| compound | symmetry | system | theory | remark | result |
|---|---|---|---|---|---|
| amorphous InGaZnO4 with a low mass density of 4.75 g cm⁻³ | - | Zn atom (neighbours O at 1.86, 1.88 and 2.02 Å; H at 1.65 Å; nearest metal Ga at 3.06 Å; 1.65 Å from the defect) at interstitial H (charge 0; as H on metal; nearest metals Zn at 1.6 Å, In at 2.1 Å, Zn at 3.2 Å, In at 3.5 Å and Ga at 3.6 Å) | LAK on r2SCAN geometries | a learned potential made the glass; the structure isn't a minimum in HSE06; this form is never the stable one in HSE06 | integrated s spin density within the atom's PAW sphere -0.018 electrons; on-site p spin magnetisation within the PAW radius 0.008 electrons; d spin density integrated over the atom's PAW sphere 0.113 electrons |
| H3PO4 + Si(OH)3(N(SiH3)2) → Si(OH)3(OP(O)(OH)2) + SiH3(NHSiH3) (aqueous phase) | - | undissociated solutes at 1 mol L⁻¹ in pure water, no explicit solvent molecules | ωB97M-V/SMD//B3LYP-D4 | checked against only a few measurements | ΔG_rxn at 25 °C -32.2 kJ/mol; electronic reaction energy -31.3 kJ/mol |
| Mg-substituted GaN (P63mc, Ga-site dopant fraction 6.25%, dopant concentration 2.7×10²¹ cm⁻³) | - | neutral dopants arranged periodically, fixed undoped r2SCAN cell, without spin-orbit interaction | LAK on r2SCAN geometries | not checked against measurements | rigid-band EV − EF of the undoped host at the same hole density 0.266 eV; DOS(EF) of the pristine host under equivalent rigid-band hole doping 1.6e+22 per eV per cm³ |
| near-interface N DB (backed by 2 Si) in the SiO2/Si3N4 stack | - | depth in a-Si3N4 = 4.4 Å, relative to interface 1 | HISS | one site in one model; shallow levels aren't counted | preferred charge state for a Fermi level at the valence band top of amorphous Si3N4 1 e; thermodynamically stable charge state for EF at the a-Si3N4 CBM -1 e |
| the gas-phase abstraction Cu(iPr-amd) + CH3 → Cu(CH3CH(CH3)NC(CH2)NCH(CH3)CH3) + CH4 | - | iPr-amd: N,N'-diisopropylacetamidinate | PBE0-D3(BJ)//ωB97X-D3(BJ) | the same calculation in ωB97M-V missed its lab check on activation energies | enthalpy of the doublet transition state relative to the separated reactants at 298 K 25.9 kJ/mol |
| diamond cubic Si | - | Sn_Si-H_i associate, overall spin moment 1 μB when the defect charge is 0, 0 μB when it is -1 | r2SCAN | one charge is never the lowest (negative U); such barriers missed their lab check, and real ones can be far lower | ΔEb for e⁻ capture (Marcus), initial charge state 0 0.28 eV; Marcus barrier for hole capture in charge state -1 0.24 eV |
| SiN:H (amorphous, H content 20 at.%, model Si44N62H26) | - | reaction Si-N + H2S → Si-SH + H-N of one molecule with one Si-N bond, minimum from a search over such bonds | r2SCAN+rVV10 | this method missed its lab check on reaction energies; the glass is a bond-switching model; includes a lasting rearrangement of the glass | reaction energy ΔE referenced to the isolated molecule and the bare glass, negative if favorable -1.08 eV |
| ZrC | Fm-3m | (111) surface, 16.3 Å slab, with a stepped cut in a cell of 6.66 × 6.66 Å at 60°, for the Zr atom 1.45 Å below the outermost atom | r2SCAN | may depend on the slab's thickness; r2SCAN probably overstates the clean faces' magnetism | Bader charge 1.67 e; shortest zirconium-carbon distance 2.22 Å; site-resolved magnetic moment 0.10 Bohr magnetons |
| third intermediate in the aqueous cleavage of the Si-N bond of SiF3-NHSiH3 (a cluster model of silicon nitride) by NH2O⁻ | - | 3 further explicit waters, etchant at 1 mol/L, associative path; at this point: adduct | ωB97M-V/SMD//B3LYP-D4 | - | Si(central)–N(leaving) Wiberg index 0.65; IAO partial charge of the central Si 1.90 e; IAO charge on the leaving N -1.20 e |
| gas-phase dissociative electron attachment e⁻ + SnMe2F2 → SnMe2F + F⁻ | - | - | ωB97M-V//ωB97X-D3(BJ) | not checked against measurements | thermochemical threshold at 0 K 1.86 eV |
| the gas-phase ion-pair formation e⁻ + TiOBr2 → TiOBr⁺ + Br⁻ + e⁻ | - | - | CCSD(T)//ωB97X-D3(BJ) | not checked against measurements; some of this molecule's thresholds have a large triples correction | thermochemical threshold at 0 K 8.60 eV |
| a free-standing (101) film of 6 cation layers cut from tetragonal (P42/nmc) ZrO2 | - | indexed on a 3.6 × 3.6 × 5.2 Å cell, bare, doped with 2 La for Zr and 1 O vacancy per 45 Å² cell, dopants in the middle layers | r2SCAN on r2SCAN+rVV10 geometries | not checked against measurements; the doped film is only metastable | ΔE_sol(La) (hex. La2O3 in, monoclinic ZrO2 out) 0.112 eV per La; abs. change in face-to-face E_vac offset (doped vs. undoped) 0.49 eV |